Calculated properties

rev-vdW-DF2 run on Hf2ZrSe6 [C2/m], sheet, 2 layers finished: ionisation energy = 5.7 eV
DFT (PBEsol) run on CaNi₄Sb₂ [P4₂/mnm], (100) face, film 3.8 angstroms in thickness finished: E_surf = 1.4 J/m^2
DFT-LDA run on ThCr2Si2-type LaCo2P2 [I4/mmm], (101) surface, 10.6 Å film (remark: doubtful: it includes the strain energy of another functional's geometry) finished: E_surf = 1.6 J/m^2
DFT (PBEsol) run on V₁₁Pt [Immm], (001) face, film 18.7 angstroms in thickness finished: E_vac − E_F = 4.8 eV
r2SCAN+rVV10 run on RuPtNi₂Al₄ [P4mm], (110) face, film 10.6 angstroms in thickness finished: E_vac − E_F = 4.9 eV
HSE06 hybrid DFT run on ScHf4N4 [I4/m], (001) surface, 9.0 Å film finished: E_vac − E_F = 2.4 eV
r2SCAN+D3(BJ) run on Mg₃BeC₂ [Pn3̄m] finished: harmonic mean of the directional hole effective masses = 0.383 m_0
DFT (PBEsol) run on La₂Rh₄NiAs₃ [C222], Ru substitutional on Rh (Ru_Rh) (site 2 of 3), site fraction 1/12 (remark: doubtful: it relaxed to a cell whose proportions differ from the given one's by over 8%) finished: electronic DOS in a window of about ±0.4 eV centered on the Fermi energy = 0.756 states/eV per atom, spin polarisation of the electronic states near the Fermi level = -6.19 %, total spin moment per cell = 1.168 μB, maximum atom-resolved spin moment = 0.273 μB
r2SCAN+rVV10 run on Nb2WMo8 [C2/m], (001) surface, 13.6 Å film finished: electronic DOS in a window of about ±0.2 eV centered on the Fermi energy = 0.759 states/eV per atom
BEEF-vdW run on magnesium boronitride (Mg₃BN₃) [P4/mmm], neutral vacancy on the B sublattice (V_B), relative to the pure elements, supercell of 56 atoms (remark: doubtful: it includes the strain energy of another functional's geometry) finished: ΔE_f = 4.8 eV
DFT (PBEsol) run on CsPbInBr₅Cl [P1] finished: crystallographic density D_x = 4.075 g/cm³, mean nearest-neighbor separation = 2.754 Å, lattice parameter a = 7.302 Å, lattice parameter b = 7.370 Å, length of lattice vector c = 7.699 Å, average distance from Cl to the nearest atom = 2.539 Å
HSE06 hybrid DFT run on Sr2Au4Al3Ge [P-4m2], neutral Al vacancy (4-fold site), 40-atom cell, from the pure elements (remark: doubtful: it includes the strain energy of another functional's geometry) finished: ΔE_f = 0.5 eV
DFT (PBEsol) run on Pb₂FeBiO₆ [C2/m], (010) face, film 5.7 angstroms in thickness (remark: not the ground state) finished: electron affinity χ = 4.4 eV
HSE06 hybrid DFT run on CaCuIn₂ [Cmcm], (010) face, film 5.3 angstroms in thickness (remark: doubtful: it includes the strain energy of another functional's geometry) finished: E_surf = 0.7 J/m^2
PET-OMat-S (machine-learned potential) run on Fe2Pd8Sb [C2/m], (100) surface, 6.7 Å film finished: E_surf = 1.7 J/m^2
r2SCAN+rVV10 run on ordered Ta₀.₅Nb₀.₅WS₄ [P3m1], neutral vacancy on the W sublattice (V_W) (site 1 of 2), 36 atoms/cell finished: electronic DOS in a window of about ±0.4 eV centered on the Fermi energy = 0.383 states/eV per atom
HSE06 hybrid DFT run on CuAl2O4 [I41/amd], Na substituting for Al, 1 in 8 finished: electronic DOS in a window of about ±0.4 eV centered on the Fermi energy = 0.078 states/eV per atom, spin polarisation of the electronic states near the Fermi level = -95.34 %, total spin moment per cell = 6 μB, maximum atom-resolved spin moment = 0.944 μB
HSE12s run on NbMo3Se6Te2 [P1], As substituting for Te (next to 1 Mo and 2 Nb), 1 in 4 (remark: doubtful: the average over energy may be far from the value at the Fermi level itself, and can even change the other way) finished: electronic DOS in a window of about ±0.4 eV centered on the Fermi energy = 0.204 states/eV per atom
PET-OMat-S (machine-learned potential) run on TiRh₂Co [C2/m] finished: compression modulus = 191 GPa
M06-SX run on ZrTiMo2Si4 [Pmm2] finished: electronic DOS in a window of about ±0.4 eV centered on the Fermi energy = 0.330 states/eV per atom
TPSS run on Zn₃S₂Se [P3m1], (112̄0) face, film 3.9 angstroms in thickness finished: electron affinity χ = 3.0 eV
r2SCAN meta-GGA run on Mg2Pd2In3 [C2/m], (100) surface, 9.1 Å film finished: E_vac − E_F = 3.9 eV
DFT (PBEsol) run on PdAuSnBi [P3m1] finished: lowest Γ-point phonon frequency excluding acoustic modes (imaginary reported as negative) = 69.02 cm-1
HSE06 hybrid DFT run on AgVF6 [P42/mcm], neutral F vacancy (site 2 of 2), 32-atom cell (remark: doubtful) finished: calculated largest energy gap near the Fermi level = 1.570 eV